Computed values

With DFT-HSE06, we obtain for Va$_{Pt}^{0}$ in rhombohedral Y$_{2}$PtAl$_{6}$Ge$_{4}$ (#166) (simulation box of 52 atoms) a density of states within about 0.4 eV of the Fermi energy of 0.205 states/eV per atom.